Simulation summary

ωB97M-V//ωB97X-D3(BJ) run on gas-phase ion-pair formation e⁻ + AlMeI → AlI⁺ + CH3⁻ + e⁻ (remark: not checked against measurements) finished: thermodynamic energy threshold E_thr at 0 K = 10.12 eV
PBE0-D3(BJ) run on gaseous SMe finished: interatomic distance between the central sulfur atom and the carbon atom of the ligand = 1.782 angstrom, intrinsic atomic orbital partial charge on the central sulfur = 0.01 e, q_Bader(S), central atom = -0.02 e
DFT (r2SCAN) run on wurtzite BeO with Mg on 50% of the cation sites, stress-free, one quasi-random Be24Mg24O48 cell, single domain (remark: not checked against measurements) finished: d33 = 23.5 pm/V, d31 = -9.4 pm/V, d15 = -2.2 pm/V, d33,f of a substrate-clamped film along the c axis = 11.97 pm/V
optB88-vdW//rev-vdW-DF2 run on reaction Zr(CH3)(Cp)* → Zr(Cp)* + CH3* on Si-terminated ZrSi2(021) (axes c < a < b) (remark: the same calculation in rev-vdW-DF2 missed its lab check) finished: barrier height from the adsorbed reactant to the transition state = 0.13 eV
LAK on r²SCAN geometries run on amorphous In-Zn oxide (In:Zn = 1:1), In atom (bonded to 5 O at 2.11 to 2.24 Å), defect-free, quenched sample 4 (remark: such values missed their lab check, which had only other elements; a learned potential made the glass) finished: nuclear quadrupole interaction constant C_Q(¹¹⁵In) = 175 MHz
DFT (r2SCAN) run on nitrogen substituting for oxygen in amorphous indium gallium zinc oxide (In:Ga:Zn = 3:1:1), charge +1, as N bonded to an O, with O bonded to In at 2.10 Å, Zn at 2.13 Å, In at 2.25 Å, and N bonded to Ga at 1.92 Å, Zn at 2.11 Å, In at 2.26 Å (remark: a learned potential made the glass) finished: d_O-N = 1.520 angstrom, highest harmonic wavenumber of the defect with the host atoms frozen = 821 cm⁻¹, Bader charge on that O atom = -0.91 e, Bader charge on that N atom = -0.92 e
DFT (r2SCAN) run on wurtzite Al0.75Sc0.25N with silicon substituted on 6.25% of cation sites and a compensating cation-vacancy concentration of 2.08% of cation sites, single-domain (0001) epitaxial film, +1% biaxial strain, alloy modeled by one Al32Sc12Si3N48 SQS (remark: not checked against measurements) finished: elastic modulus C11 = 311 GPa, elastic modulus C12 = 131 GPa, elastic modulus C13 = 115 GPa, elastic modulus C33 = 221 GPa, elastic modulus C44 = 107 GPa
HSE06-D3(BJ)//r²SCAN+rVV10 run on amorphous SiO2 surface bearing 4.1 OH groups per nm², inhibitor layer of 1-hexyne (bound by BuCCH + H* → C6H11*), surface cell area 1.45 nm² (remark: r2SCAN+rVV10 missed its lab check on layers' densities and losses; one patch of a glass that a learned potential made; the slab has a lower form; this layer may not form) finished: full-layer coverage, until sites run out or further molecules gain over 0.7 eV less than the first = 3.4 molecules per nm²
transition-state theory with Eckart tunneling on PW6B95-D3(BJ)//ωB97X-D3(BJ) run on the gas-phase reaction Hf(CH3O)3Cp + cyclo[OSiH2OSiH2OSiH2] → Hf(OSiH2OSiH2OSiH2OCH3)(CH3O)2Cp, second reactant: a molecular model of a siloxane ring of three Si; surface modeled: silica (remark: not checked against measurements; overstated, as the saddle lies below the reactants) finished: common logarithm of the high-pressure limiting rate coefficient in cm³ molecule⁻¹ s⁻¹ at 100 °C = -12.4, common logarithm of the high-pressure limiting rate coefficient in cm³ molecule⁻¹ s⁻¹ at 200 °C = -13.3, common logarithm of the high-pressure limiting rate coefficient in cm³ molecule⁻¹ s⁻¹ at 300 °C = -13.9, common logarithm of the high-pressure limiting rate coefficient in cm³ molecule⁻¹ s⁻¹ at 400 °C = -14.3
DD-r²SCAN run on monoclinic hafnium oxide, Li_Hf, net magnetization 1 μB (q = 0), 0 μB (q = -1) (remark: such values missed their lab check) finished: vertical emission energy for recombination of a conduction band electron with the defect in charge state 0 = 3.00 eV, vertical optical ionization energy, electron to the conduction band, initial charge state -1 = 6.15 eV
rev-vdW-DF2//r²SCAN+rVV10 run on AlMe2Cl adsorbed on fluorinated wurtzite ZnO(10-10), with 11.9 F per nm², associative (non-dissociative) adsorption at 0.75 nm⁻² (remark: not checked against measurements; the surface is metastable, as it has a lower form; at best metastable, as a reacted form is lower in r2SCAN+rVV10; a bond of the surface opens) finished: binding energy relative to ½ (Me2AlCl)2 in the gas phase (negative = more stable than the free molecule) = -1.05 eV
ωB97X-D3(BJ) run on gaseous InBr3(CO)⁺, doublet, cation of: tribromo(carbonyl)indium finished: zero point energy (ZPE) = 0.255 eV, lowest harmonic frequency = 41 cm⁻¹, largest harmonic wavenumber = 2353 cm⁻¹
detailed balance with unit sticking on r²SCAN+rVV10//rev-vdW-DF2 run on Al(CH3CH(CH2)CH3)2(acac)/Al3Sc(111) (Al/Sc-terminated), acac: acetylacetonate (remark: the same calculation in rev-vdW-DF2 missed its lab check on binding energies) finished: base-10 logarithm of the desorption rate constant in s⁻¹ at 200 °C = 2.6, base-10 logarithm of the desorption rate constant in s⁻¹ at 300 °C = 5.7, base-10 logarithm of the desorption rate constant in s⁻¹ at 400 °C = 7.9
harmonic transition-state theory on optB88-vdW//rev-vdW-DF2 run on the reaction Mo(OH)* + H* → Mo* + H2O* on Si-terminated hexagonal MoSi2(10-11) (remark: the same calculation in rev-vdW-DF2 missed its lab check on barriers; the saddle is only one stage's, and another may be higher; DFT didn't follow the whole path) finished: log10 k_fwd (s⁻¹ per site, unit coverages) at 200 °C = -7.6, log10 k_fwd (s⁻¹ per site, unit coverages) at 300 °C = -4.1, log10 k_fwd (s⁻¹ per site, unit coverages) at 400 °C = -1.7, log10 of the backward rate constant in site⁻¹ s⁻¹ at 300 °C and unit coverages = 10.3
r²SCAN+rVV10 run on clean Ge(001)-2x1, reaction C2H4(g) → C2H4* (addition to dangling bonds; one C atom bonds to each site) at the two atoms of one dimer (bare Ge and bare Ge), 2.56 nm² supercell finished: difference in zero-point energy between the transition state and the adsorbed state = -0.02 eV, ZPE correction to the transition state energy, referenced to the separated reactants = 0.05 eV, ZPE correction to the adsorption energy of the unreacted adsorbed state = 0.06 eV, change in zero-point energy from the separated reactants to the product = 0.09 eV
ωB97M-V//ωB97X-D3(BJ) run on the gas-phase dissociation Si(CF3)Cl2 → SiCl2 + CF3 (remark: not checked against measurements) finished: energy required to break the bond at T = 0 K = 1.62 eV
transition-state theory on optB88-vdW//r²SCAN+rVV10 run on clean TiN(100) surface, reaction Ru(dmbd)(CO)3 → Ru(dmbd)(CO)2* + CO* (Ru(dmbd)(CO)3 = tricarbonyl(2,3-dimethylbutadiene)ruthenium) at a full inhibitor layer of ethanol (bound by EtOH → C2H5O* + ½ H2; 6.7 per nm²), 1.78 nm² supercell, gas pressure 10 Pa (remark: not checked against measurements; an unconfirmed saddle; the product can fall back, so it assumes a further step that takes 1 s; with estimated vibrations) finished: common logarithm of the net per-site reaction rate in s⁻¹ at 150 °C, competition from other reactions ignored = -25.3, common logarithm of the net per-site reaction rate in s⁻¹ at 250 °C, competition from other reactions ignored = -23.6, common logarithm of the net per-site reaction rate in s⁻¹ at 350 °C, competition from other reactions ignored = -22.4
ωB97X-D3(BJ) run on gaseous GaMe(vinyl)⁺, singlet, cation of: methyl(vinyl)gallium finished: Ga Hirshfeld charge = 0.85 e, charge on the methyl ligand from Hirshfeld population analysis = 0.06 e, q_Hirshfeld(vinyl) = 0.09 e
HSE06 on r²SCAN geometries run on amorphous 1:4:1 indium-gallium-zinc oxide, Ga atom (bonded to 5 O; 3.58 Å from the defect) at interstitial H (charge -1; as H on metal; nearest metals Ga at 1.6 Å, Ga at 2.2 Å, Ga at 3.2 Å, Ga at 3.3 Å and In at 3.4 Å) (remark: such values missed their lab check; a learned potential made the glass; usually not the lowest form at this charge; includes a lasting rearrangement of the glass) finished: ⁷¹Ga quadrupole coupling C_Q (eQV_zz/h) = -22.8 MHz
r²SCAN with HSE06 band edges run on zinc-blende Ge0.5Si0.5 [F-43m, no. 216], Ag_Si finished: highest stable charge state = 1 e
scalar-relativistic LDA run on single gas-phase pair of neutral V and Se atoms, collision: head-on, energy: CM frame, electronic state: lowest found (remark: not checked against measurements) finished: distance of closest approach at 1000 eV = 0.542 angstrom, distance of closest approach at 3000 eV = 0.3804 angstrom
ωB97M-V//r²SCAN+rVV10 run on SiMe3(OMe) adsorbed on bare α-Al2O3(0001), coverage 0.73 per nm², reacted: split into SiC3H9O (on Al and O) and CH3 (on Al), 1 Si-C bond opened (remark: not checked against measurements; other products may be lower) finished: reaction energy for chemisorption from the gas, with reaction at the surface (negative = exothermic) = -2.19 eV
r²SCAN+rVV10 run on HfO2 in the tetragonal P42/nmc phase with 6.25% silicon substitution on the cation sublattice, in-plane lattice fixed to the polar phase's (001) plane at -3% biaxial strain, most stable orientation of this phase, one Hf30Si2O64 special quasirandom structure (remark: the tetragonal cell is distorted, and is tetragonal only on average) finished: calculated density = 10.286 g/cc, effective polar phonon frequency = 263 cm⁻¹
DD-RSH-CAM run on rock-salt magnesium oxide, Zr_Mg finished: highest stable charge state = 2 e, minimum stable charge q_min = -1 e
transition-state theory on rev-vdW-DF2//r²SCAN+rVV10 (no better than guessing on published processes) run on clean ruthenium (0001) versus OH-terminated amorphous HfO2 (6.7 OH/nm²), initial uptake of tricarbonyl(1,3-cyclohexadiene)ruthenium with no inhibitor, gas-phase precursor at a pressure of 10 Pa (remark: this method missed its lab check on sticking probabilities; first steps on ideal surfaces, not a film's selectivity; one patch of a glass that a learned potential made; this approach missed its lab check on selectivity; uptake on Ru(0001) may be too high) finished: log10 uptake rate on Ru(0001) minus log10 uptake rate on HfO2 at 150 °C = 13.3, log10 uptake rate on Ru(0001) minus log10 uptake rate on HfO2 at 250 °C = 11.7, log10 uptake rate on Ru(0001) minus log10 uptake rate on HfO2 at 350 °C = 10.6
rev-vdW-DF2 run on Mo_4 on clean rutile TiO2(110), most favorable adsorption geometry found, cluster unreacted with the surface (remark: the same calculation in r2SCAN+rVV10 missed its lab check; depends on the slab's thickness) finished: energy gain per atom on clustering of isolated adatoms (positive if clustering is favourable) = 1.59 eV, adatom detachment energy (one atom, final state an isolated adatom) = 2.52 eV, energy per atom relative to the bulk metal = 2.13 eV, Eb = (E_slab + n E_atom − E_cluster/slab)/n = 4.63 eV, reaction energy for dissociation into adsorbed fragments of 2 and 2 atoms = 2.72 eV
harmonic transition-state theory on RPBE//rev-vdW-DF2 run on decomposition of adsorbed Ta(NH3)Cl4 to adsorbed Ta(NH2)Cl4 and adsorbed H on the nitrogen-terminated (10-11) face of ε-TaN (remark: a bond is so stretched that an adsorbate may be little more than its pieces) finished: log10 of the backward rate constant in site⁻¹ s⁻¹ at 300 °C and unit coverages = -1.7
LAK on r²SCAN geometries run on amorphous 1:3:6 indium-gallium-zinc oxide, Zn atom (neighbours O at 1.84, 1.91 and 1.95 Å; nearest metal Zn at 2.90 Å; 2.45 Å from the defect) at an O vacancy (charge +2; the missing O was bonded to 1 In, 1 Ga and 1 Zn; nearest metals Ga at 2.3 Å, Zn at 2.4 Å, In at 2.5 Å, Ga at 2.7 Å and Zn at 3.2 Å) (remark: such values missed their lab check; a learned potential made the glass) finished: ⁶⁷Zn quadrupole coupling constant (C_Q) = 48.3 MHz, electric field gradient asymmetry parameter = 0.59
r²SCAN+rVV10 run on clean Si(100)-p(2×2) surface with asymmetric dimers, surface Si atom (bonded to 3 Si, and to C of the adsorbate; 0.3 Å below the adsorbate-free surface's top heavy atom; one of 4 alike) beside intact adsorbed thiophene, adsorbate coverage of 0.85 per nm² finished: length of the shortest silicon–silicon bond = 2.31 angstrom, d_max(Si–Si) = 2.40 angstrom, substrate–adsorbate bond distance d(Si–C) = 1.96 angstrom
scalar-relativistic CCSD(T) run on single gas-phase pair of neutral B and O atoms, collision: head-on, energy: CM frame, electronic state: lowest found (remark: not checked against measurements) finished: distance of closest approach at 1000 eV = 0.1995 angstrom, distance of closest approach at 3000 eV = 0.1054 angstrom
PBEsol on HSE06 geometries run on orthorhombic Hf0.5Zr0.5O2(100) film on an amorphous SiO2 substrate, O vacancy (charge -2; 5.7 Å into the orthorhombic Hf0.5Zr0.5O2 from the interface; nearest its centre are Zr at 1.7 Å, Hf at 1.9 Å and Hf at 2.1 Å) in a stack (remark: atoms' shifts narrowly missed their lab check; one small model of the interface; the alloy is an ordered stand-in) finished: change in initial-state O 1s binding energy caused by the defect at one atom 2.8 Å from its centre = -0.22 eV, defect-induced ΔEB(O 1s) (initial state, one atom 2.9 Å from the defect center, lower of 2 distinct values there) = -0.33 eV, change in O 1s binding energy on introducing the defect (initial-state model, single atom, higher in value of 2 kinds of site 2.9 Å from the defect centre) = -0.25 eV, change in initial-state Zr 3d binding energy caused by the defect at one atom 2.9 Å from its centre = -0.72 eV, defect-induced ΔEB(O 1s) (initial state, one atom 3.0 Å from the defect center, lower of 2 distinct values there) = -0.24 eV, change in O 1s binding energy on introducing the defect (initial-state model, single atom, higher in value of 2 kinds of site 3.0 Å from the defect centre) = -0.07 eV
harmonic transition-state theory on rev-vdW-DF2 run on surface decomposition of WBr5* to WBr4* + Br* on the Si termination of tetragonal-phase WSi2(112) (remark: this method missed its lab check on barriers; the barrier may be too low, as DFT didn't follow the whole path) finished: lg(k_fwd/s⁻¹) at 200 °C = 11.5, lg(k_fwd/s⁻¹) at 300 °C = 11.8, lg(k_fwd/s⁻¹) at 400 °C = 11.9, log10 of the reaction probability per gas-surface collision at 300 °C = 0.0